DFT results

## C in #227, Se at a substitutional site, net spin 1 μB at charge +1 and 0 μB at charge 0
HISS results
ΔQ (+1/0): 1.20 amu^½ Å
max. atomic displacement, +1/0: 0.12 angstrom

## Ta_6/β-Si3N4(10-10), NH2 density 4.5 nm⁻², NH density 4.5 nm⁻², lowest flat-lying form
r2SCAN+rVV10 results
remark: the flat form isn't level
shortest Ta-Ta internuclear distance in the cluster: 2.34 angstrom
d_min to surface H: 1.99 angstrom
Σq_Bader over the cluster atoms: 0.55 e
cluster net spin magnetic moment from Hirshfeld analysis: 1.8 μ_B
adhesion energy from a single-point free-cluster reference at the supported geometry (positive if bound): 4.59 eV

## InGaZnO4 in non-crystalline form, reaction Zn-O + H2S → Zn-SH + H-O of one molecule with one Zn-O bond, at one 2 Å bond picked for a low transition state, with the attacked Zn bonded to 4 O, and the leaving O to 1 Ga, 2 Zn and 1 In at angles of 111°, 120° and 122° to the bond, with the molecule beside it, before it reacts
r2SCAN+rVV10 results
remark: a learned potential made the glass; other bonds change too
interatomic distance from the attacked Zn center to the leaving-group O: 2.70 angstrom
r(Zn_attacked–S_molecule): 3.36 angstrom
distance d(S–H) between the molecule's S and the H being transferred: 1.37 angstrom
separation between the departing oxygen and the hydrogen being transferred: 2.07 angstrom

## adsorbate-free Mo(110), band of the antisymmetric stretch of H bonded to Mo and Si (mixed with the symmetric stretch of H bonded to Mo and Si; 2 modes per cell) at the reacting site after the step SiH4 → SiH3* + H*, 1.1 nm² cell
rev-vdW-DF2 results
remark: not checked against measurements; the product may have lower forms
IR intensity per cell from the dynamic dipole normal to the surface: 2.9 km/mol

## (100)-oriented Si0.5Ge0.5 with a 2×1 surface whose dimer atoms each carry one Cl, etch step (*Ge)(*Si)(*SiCl)GeCl + Cl2(g) → (*Ge)(*Si)GeCl2 + *SiCl2 (Cl2 breaking the Ge-Si dimer bond), at the Ge that starts bonded to Cl at 2.16, Si at 2.41, Si at 2.47 and Ge at 2.44 Å, whose 2.47 Å bond breaks, 1.22 nm² cell
r2SCAN+rVV10 results
remark: its k-points omit Γ, so the gap may be too wide; one random arrangement of the alloy
theoretical HOMO–LUMO gap of the thin slab before the step, including surface states: 1.48 eV
theoretical HOMO–LUMO gap of the thin slab with the reaction products adsorbed, including surface states: 1.56 eV

## zircon-type ZrSiO4, Sb substitutional on Si
r2SCAN with HSE06 band edges results
remark: a charge may not be stable; the host's gap may be too narrow; this method missed its lab check
(0/+1) defect level above the top of the valence band: 3.69 eV
(0/+1) defect level below the bottom of the conduction band: 2.76 eV
(-1/0) defect level above the top of the valence band: 3.78 eV
(-1/0) defect level below the bottom of the conduction band: 2.66 eV

## HfO2 (polar orthorhombic Pca2₁) doped with La on 6.25% of the cation sublattice and charge-balanced by vacancies on 1.56% of O sites, clamped to the polar phase's (001) plane at 0% biaxial strain, in its own lowest orientation, one quasi-random Hf30La2O63 cell
DFT-LDA results
remark: not checked against measurements
pseudocubic lattice parameter, shortest axis: 5.003 angstrom
pseudocubic lattice parameter b_pc, with a_pc ≤ b_pc ≤ c_pc: 5.043 angstrom
max(a_pc, b_pc, c_pc): 5.211 angstrom

## monoclinic HfO2, Ta substitutional on Hf adjacent to a Si substitutional on Hf, in its lowest form at each charge
HSE06 hybrid DFT results
remark: the supercell may bias an open shell's anisotropy; not checked against measurements
lowest eigenvalue of the elastic dipole tensor in charge state 0 (positive for lattice expansion): -8.5 eV
median of the three elastic dipole tensor eigenvalues for the defect with charge 0 (positive when the crystal tends to expand): -0.8 eV
largest principal value of the elastic dipole tensor in charge state 0 (positive for lattice expansion): 0.9 eV

## bulk InAs (F-43m) in which Sb substitutes for 6.25% of the As (N_Sb = 1.1×10²¹ cm⁻³), periodic array of neutral dopants, at the undoped r2SCAN+rVV10 lattice, no spin-orbit coupling
LAK on r2SCAN geometries results
remark: not checked against measurements
impurity potential seen by electrons 1.19 eV from E_C at a crystal momentum transfer of 1.03 Å⁻¹ (rms matrix element × V_cell): 46 eV Å³

## amorphous In-Ga oxide (In:Ga = 1:2), O atom (bonded to 1 In and 2 Ga; 2.93 Å from the defect) at an O vacancy holding two H (charge 0; as two H on metals; the missing O was bonded to 2 Ga; nearest metals Ga at 1.7 Å, Ga at 1.9 Å, Ga at 2.6 Å, In at 3.4 Å and In at 3.5 Å)
r2SCAN meta-GGA results
remark: such values missed their lab check; a learned potential made the glass; includes a lasting rearrangement of the glass
oxygen-17 quadrupolar coupling C_Q: 5.19 MHz
asymmetry η_Q of the quadrupole coupling tensor: 0.57

## adsorbate-free Ru(0001), band of the rock of CH3 bonded to N (mixed with the antisymmetric N-C stretch of CH3 bonded to N; the 3rd highest in wavenumber of 4 such; one mode per cell) at the reacting site after the step Hf(NMe2)4 → Hf(NMe2)3* + NMe2*, 1.0 nm² cell
DFT (PBEsol) results
remark: such values missed their lab check in r2SCAN+rVV10; the product may have lower forms
harmonic wavenumber: 1005 1/cm

## aqueous-phase reaction SiH3-SiH3 + HF2⁻ (Si–Si cleavage, Si cluster model), no further explicit waters, etchant at 1 mol/L, associative path
ωB97M-V/C-PCM//B3LYP-D4 results
remark: this method missed its lab check; B3LYP-D4 and ωB97M-V disagree, so the saddle may be misplaced; with so few waters the barrier may be far off
Gibbs free energy barrier at 25 °C (largest rise from the reactants or any preceding minimum): 71.0 kJ/mol
log₁₀(k_TST/s⁻¹) per bond (25 °C, [etchant] = 1 M): 0.4

## single Ag adatom at a close-packed step on vicinal Ni(100)
r2SCAN+rVV10 results
remark: this method missed its lab check on metal adatoms
step-foot adsorption energy, E_ads = E(slab+atom) − E(slab) − E(atom): -3.359 eV

## surface reaction HCOOH_ads → CHOH_ads + O_ads on Rh(211) with 9.4 × 10¹⁴ cm⁻² of preadsorbed CO, 1.07 nm² cell
RPBE//rev-vdW-DF2 results
remark: the barrier may be too high, as the path starts above the reactants' lowest state; the reactant is unbound in this method, so this means little
forward activation barrier from the adsorbed reactant: 2.75 eV

## amorphous In-Ga-Zn-O (In:Ga:Zn = 5:1:6), O atom (of those within 4 Å) whose 1s level changes most at an O vacancy holding two H (charge 0)
r2SCAN ΔSCF results
remark: not checked against measurements; a learned potential made the glass; some sites include a lasting rearrangement of the glass
O 1s core-level shift (CLS) averaged over 6 sites and referenced to the mean O binding energy in the defect-free film: -0.12 eV
O 1s BE shift vs. the defect-free film's O mean (lowest of 6 sites): -0.47 eV
O 1s core-level shift (CLS) from the mean O 1s BE of the defect-free film, maximum across 6 sites: 0.41 eV
intersite spread in the chemical shift of the O 1s photoelectron binding energy (1σ, 6 sites): 0.32 eV

## reaction iPr-amd* → CH3CH(CH3)NCCH3* + CH3CH(CH3)N* on Al-terminated NiAl(100), iPr-amd: N,N'-diisopropylacetamidinate
harmonic transition-state theory on optB88-vdW//rev-vdW-DF2 results
remark: the same calculation in rev-vdW-DF2 missed its lab check on barriers
log10 k_fwd (s⁻¹) at 200 °C: 11.8
log10 k_fwd (s⁻¹) at 300 °C: 11.9
log10 k_fwd (s⁻¹) at 400 °C: 11.9
log10 of the backward rate constant in site⁻¹ s⁻¹ at 300 °C and unit coverages: 4.4